Calculated properties

Task: estimate the PBEsol with a finer k-mesh on r²SCAN+rVV10 geometries result for (0001)-oriented wurtzite Al₀.₆₇Sc₀.₃₃N between short-circuited titanium-terminated TiN(111) electrodes (8 cation planes thick, ordered alloy with zigzag chains of the rarer cation, rock-salt TiN strained to fit the film, abrupt single-domain model, with 2/3 N added for each outermost cation at its top interface, polarized away from the top interface) (remark: the same calculation in HSE06 missed its lab check; the electrode is strained by up to 5.6%; an electrode reconstructed).
Answer: electron barrier Φe at the interface with negative bound polarization charge 1.62 eV, Schottky barrier for electrons ΦBn (P toward the contact) 1.41 eV, Φp (P pointing away from the interface) 1.24 eV and hole barrier height for polarization directed toward the interface 1.46 eV

Q: What does PBEsol on r²SCAN+rVV10 geometries give for a polar Pca2_1 Hf₀.₅Zr₀.₅O₂(001) slab between the (110) faces of two tungsten electrodes shorted together (8 cation planes thick, ordered alloy, bcc W strained to fit the film, abrupt single-domain model, polarization counted from cubic fluorite, with Nb in place of all the outermost cations and 1/2 O added for each outermost cation at its top interface, polarized toward the top interface) (remark: the same calculation in HSE06 missed its lab check)?
A: The electron barrier Φe at the interface with negative bound polarization charge is 1.32 eV, the Schottky barrier for electrons ΦBn (P toward the contact) is 1.29 eV, the Φp (P pointing away from the interface) is 2.72 eV and the hole barrier height for polarization directed toward the interface is 2.75 eV.

Q: What does PBEsol with a finer k-mesh on r²SCAN+rVV10 geometries give for a polar Pca2_1 Hf₀.₅Zr₀.₅O₂(001) slab between the (110) faces of two molybdenum electrodes shorted together (monodomain layer 8 cation planes thick, ordered cation sublattice, abrupt junctions, bcc Mo strained to be commensurate with the layer, P measured from cubic fluorite, O-rich upper interface (1/6 extra per outermost cation), polarized toward it) (remark: the same calculation in HSE06 missed its lab check)?
A: The electron barrier Φe at the interface with negative bound polarization charge is 1.42 eV, the Schottky barrier for electrons ΦBn (P toward the contact) is 1.31 eV, the Φp (P pointing away from the interface) is 2.63 eV and the hole barrier height for polarization directed toward the interface is 2.73 eV.

Task: estimate the LDA on r²SCAN+rVV10 geometries result for a polar Pca2_1 Hf₀.₅Zr₀.₅O₂(111) slab between the (0001) faces of two ruthenium electrodes shorted together (6 cation planes thick, ordered alloy, hcp Ru strained to fit the film, abrupt single-domain model, polarization counted from cubic fluorite, with Al in place of all the outermost cations and 1/2 O removed for each outermost cation at its top interface, polarized away from the top interface) (remark: the same calculation in HSE06 missed its lab check).
Answer: electron barrier Φe at the interface with negative bound polarization charge 1.60 eV, Schottky barrier for electrons ΦBn (P toward the contact) 1.64 eV, Φp (P pointing away from the interface) 2.34 eV and hole barrier height for polarization directed toward the interface 2.30 eV